Computed values

Compound  Space group  System  Theory  Remark  Enthalpy of formation [eV per atom]
cesium mercury tin telluride Cs2HgSnTe4  I-42m  -  SG4  doubtful: it includes the strain energy of another functional's geometry  -0.53
ordered LaZn0.25Cd0.5Hg0.25Si  C2  -  WC  doubtful: it includes the strain energy of another functional's geometry  -0.57
ordered Ba0.5Ca0.5SrZnBi2  Cm  -  DFT (r2SCAN)  -  -0.84
Zn4Cd2S2TeSe3  C2  -  DFT (LDA)  doubtful: it includes the strain energy of another functional's geometry  -0.48
Mg-La-Y-Ag compound MgLaYAg  P4mm  -  hybrid DFT (HSE06)  doubtful: it includes the strain energy of another functional's geometry  -0.22
barium platinum silicide BaPt4Si4  I4/m  -  r2SCAN+SOC  doubtful: it includes the strain energy of another functional's geometry  -0.85
BiAu4Ca2Ba2Sb3  Cm  -  SevenNet-0 (machine-learned potential)  -  -0.86
Pb2Cs2STe2  C2/m  -  r2SCAN+SOC  doubtful: it includes the strain energy of another functional's geometry  -0.83
Y5SiSe5  C2/m  -  DFT-PBEsol  -  -1.76
Nb-Pd compound NbPd8  I4/mmm  -  PET-OMAD-S (machine-learned potential)  -  -0.31
Nb2PdTeSe5  Cm  -  r2SCAN+rVV10  -  -0.76
copper silver oxide Cu5AgO2  Cm  -  MACE-MPA-0 (machine-learned potential)  -  -0.21
CoSBr  C2/m  isolated sheet, 1 layer  DFT (LDA)  doubtful: it includes the strain energy of another functional's geometry  -0.62
Ti-Rh-Cu compound TiRhCu  I4mm  -  vdW-DF3-opt2  doubtful: it includes the strain energy of another functional's geometry  -0.50
Pt-Pd-Au compound PtPd3Au2  P4/mmm  -  r2SCAN+SOC  -  -0.07
Hf2CN  I41/amd  -  DFT-PBEsol  -  -1.51